[r²SCAN] NNdOZn in No. 186: formation energy = -1.62 eV per atom
[our DFT code (r²SCAN)] AlSb, doped with 10^19.7 cm⁻³ Ge, grown at 900 °C with anion share 0: log10 of the holes per cm³ = 19.70, log10 of the solubility per cm³ = 20.44, supersaturation = -0.397 eV
[r²SCAN+rVV10] antifluorite Rb2O in Fm-3m, (331) surface: surface energy = 0.34 J/m²
[VASP (PBEsol)] AlAs:Be ([Be] = 5×10¹⁶ cm⁻³, ε = −0.3%) (remark: the next with an even envelope): splitting to the next level = 11.0 meV
[r²SCAN] BeS₂Zn in No. 115: shear modulus = 49 GPa, Young's modulus = 123 GPa
[GGA-PBE] CoGa₂GeNi in No. 156: net magnetic moment = 0.00 μB per atom
[HSE06 defect energies in mass action] InSe, doped with 10^17.6 cm⁻³ Cd, grown at 650 °C with anion share 0.85: log10 of the holes per cm³ = 16.93, log10 of the solubility per cm³ = 17.26, supersaturation = 0.0977 eV
[VASP (PBE, rigid bands)] H|Si3|Br at −2% strain with 19.5×10¹² electrons per cm²: Stark shift of the gap = -57 meV